Simulation summary

Al-doped GaAs (F-43m, 3.4×10²⁰ cm⁻³, 1.56% of Ga sites substituted) (neutral dopants on a regular lattice, r2SCAN cell of the dopant-free crystal, SOC off) was studied in TASK on r²SCAN geometries (remark: not checked against measurements), where its energy of the conduction valley at L relative to the band edge (undoped host) equals 0.338 eV and its change on doping in the energy of the conduction valley at L relative to the band edge equals -0.009 eV.